First-principles data

compound  case  theory  remark  result
bare W(100) surface  one impact of a neutral 25 eV He atom, normal impact, in-plane distance from the aim point 0.70 Å for outermost-layer W and 1.57 Å for W at depth 1.5 Å, sample at 0 K, depths referenced to the topmost host atom, negative outward  r²SCAN molecular dynamics  one trajectory, not a mean  kinetic energy of the slab (at 82.6 fs) 0.62 eV
bare Pt(111) surface  one impact of a neutral 14.3 eV Xe atom, θ_i = 45° from the normal, impact parameters b_1 = 1.61 Å and b_2 = 1.20 Å (both top-layer Pt), T_s = 0 K, depth = 0 at the topmost host atom, negative above  r²SCAN molecular dynamics  one trajectory, not a mean  kinetic energy of the slab (at 90.1 fs) 0.97 eV; kinetic energy of the slab (at 104.3 fs) 2.09 eV; kinetic energy of the slab (at 128.4 fs) 3.71 eV; kinetic energy of the slab (at 186 fs) 2.86 eV; kinetic energy of the slab (at 242.2 fs) 1.62 eV; kinetic energy of the slab (at 279.9 fs) 1.89 eV
monolayer of MoS2  one impact of a neutral 25 eV Ar atom, incident along the normal, on a line that passes 1.44 Å from S at the top and 1.89 Å from S at the top, slab at 0 K, depths below the host's highest atom, negative above it  r²SCAN molecular dynamics  one trajectory, not a mean  kinetic energy of the slab (at 1.2 fs) 0.00 eV; kinetic energy of the slab (at 7.1 fs) 0.00 eV; kinetic energy of the slab (at 13.1 fs) 0.01 eV; kinetic energy of the slab (at 19.2 fs) 0.20 eV; kinetic energy of the slab (at 26.3 fs) 1.73 eV; kinetic energy of the slab (at 38.3 fs) 4.61 eV
graphite(0001)  one impact of a neutral 56 eV Ar atom, incident along the normal, on a line that passes 0.70 Å from C at the top and 0.72 Å from C at the top, slab at 0 K, depths below the host's highest atom, negative above it  r²SCAN molecular dynamics  the total energy wasn't well conserved; one trajectory, not a mean  kinetic energy of the slab (at 27.4 fs) 20.97 eV; kinetic energy of the slab (at 38.1 fs) 13.96 eV; kinetic energy of the slab (at 149.8 fs) 28.48 eV; kinetic energy of the slab (at 326.8 fs) 24.00 eV; kinetic energy of the slab (at 480.6 fs) 19.64 eV; kinetic energy of the slab (at 693.3 fs) 24.52 eV
bare Si(100), with buckled dimers (p(2×2))  one impact of a neutral 50 eV Ar atom, incident along the normal, aimed at a point 0.1 Å from the highest Si atom, on a line that passes 0.10 Å from Si at the top and 1.82 Å from Si 1.4 Å below the top, slab at 0 K, depths below the host's highest atom, negative above it  r²SCAN molecular dynamics  one trajectory, not a mean  kinetic energy of the slab (at 379.3 fs) 5.08 eV
Cl-terminated Si0.5Ge0.5(100)-(2×1) (one Cl per dimer atom)  one impact of a neutral 25 eV Ar atom, incident along the normal, aimed at a point 0.1 Å from the highest atom, which is Cl, on a line that passes 0.10 Å from Cl 2.0 Å above the top and 0.75 Å from Ge at the top, slab at 0 K, depths below the host's highest atom, negative above it  r²SCAN molecular dynamics  one trajectory, not a mean  kinetic energy of the slab (at 63.9 fs) 17.88 eV; kinetic energy of the slab (at 87.5 fs) 11.68 eV; kinetic energy of the slab (at 129.2 fs) 8.56 eV; kinetic energy of the slab (at 465.2 fs) 6.47 eV
rearranged a-Si3N4 slab with NH2 and NH species  one impact of a neutral 15 eV Ar atom, normal impact, in-plane distance from the aim point 1.12 Å for N (depth 4.2 Å) and 0.41 Å for Si (depth 5.2 Å), sample at 0 K, depths referenced to the topmost host atom, negative outward  r²SCAN molecular dynamics  the total energy wasn't well conserved; one trajectory, not a mean; a learned potential made the glass  kinetic energy of the slab (at 47.8 fs) 0.98 eV; kinetic energy of the slab (at 50.8 fs) 1.83 eV; kinetic energy of the slab (at 95.8 fs) 4.31 eV; kinetic energy of the slab (at 157.3 fs) 4.32 eV; kinetic energy of the slab (at 194.8 fs) 3.77 eV; kinetic energy of the slab (at 245.8 fs) 3.71 eV
bare Cu(111) surface  one impact of a neutral 15 eV Ar atom, normal incidence, impact parameters 0.71 and 1.90 Å to two top-layer Cu atoms, slab at 0 K, depth measured from the topmost host atom, positive inward  r²SCAN molecular dynamics  one trajectory, not a mean  kinetic energy of the slab (at 53 fs) 6.56 eV; kinetic energy of the slab (at 70.6 fs) 6.69 eV; kinetic energy of the slab (at 86.8 fs) 4.43 eV; kinetic energy of the slab (at 102.3 fs) 4.72 eV; kinetic energy of the slab (at 117.5 fs) 3.80 eV; kinetic energy of the slab (at 132.7 fs) 3.50 eV
bare Mo(110)  one impact of a neutral 25 eV Ar atom, incident along the normal, on a line that passes 1.56 Å from Mo at the top and 1.68 Å from Mo at the top, slab at 0 K, depths below the host's highest atom, negative above it  r²SCAN molecular dynamics  one trajectory, not a mean  kinetic energy of the slab (at 1.2 fs) 0.00 eV; kinetic energy of the slab (at 7.1 fs) 0.00 eV; kinetic energy of the slab (at 13 fs) 0.00 eV; kinetic energy of the slab (at 19 fs) 0.01 eV; kinetic energy of the slab (at 25.3 fs) 0.08 eV; kinetic energy of the slab (at 32.8 fs) 1.54 eV
bare MgO(100) slab  one impact of a neutral 35 eV Ar atom, incident along the normal, on a line that passes 1.09 Å from O at the top and 1.11 Å from Mg at the top, slab at 0 K, depths below the host's highest atom, negative above it  r²SCAN molecular dynamics  the total energy wasn't well conserved; one trajectory, not a mean  kinetic energy of the slab (at 28 fs) 12.36 eV; kinetic energy of the slab (at 42.1 fs) 14.40 eV; kinetic energy of the slab (at 113 fs) 11.05 eV; kinetic energy of the slab (at 141.8 fs) 9.32 eV; kinetic energy of the slab (at 176.4 fs) 11.00 eV; kinetic energy of the slab (at 198.3 fs) 10.92 eV
rearranged form of amorphous SiO2 with F  one impact of a neutral 15 eV Ar atom, normal impact, in-plane distance from the aim point 0.56 Å for F (depth 1.4 Å) and 0.92 Å for Si (depth 2.3 Å), sample at 0 K, depths referenced to the topmost host atom, negative outward  r²SCAN molecular dynamics  the total energy wasn't well conserved; one trajectory, not a mean; a learned potential made the glass  kinetic energy of the slab (at 72.4 fs) 4.60 eV; kinetic energy of the slab (at 98.1 fs) 6.40 eV; kinetic energy of the slab (at 218.1 fs) 4.21 eV; kinetic energy of the slab (at 344.1 fs) 5.07 eV; kinetic energy of the slab (at 470.1 fs) 3.04 eV; kinetic energy of the slab (at 596.1 fs) 2.54 eV
pristine (-111) facet of m-HfO2  one impact of a neutral 35 eV Ar atom, normal impact, in-plane distance from the aim point 0.80 Å for O (depth 1.2 Å) and 1.59 Å for Hf (depth 1.2 Å), sample at 0 K, depths referenced to the topmost host atom, negative outward  r²SCAN molecular dynamics  one trajectory, not a mean  kinetic energy of the slab (at 40.1 fs) 14.53 eV; kinetic energy of the slab (at 79.4 fs) 11.80 eV; kinetic energy of the slab (at 119.8 fs) 10.94 eV; kinetic energy of the slab (at 175.9 fs) 12.38 eV; kinetic energy of the slab (at 211.9 fs) 12.14 eV; kinetic energy of the slab (at 253.9 fs) 13.54 eV